DFT results

We ran rev-vdW-DF2 on Ca$_5$In$_4$Al [P4/mmm, no. 123] and found that its mean density of states in a window of roughly ±0.2 eV centred on E$_F$ is 0.458 states/eV per atom.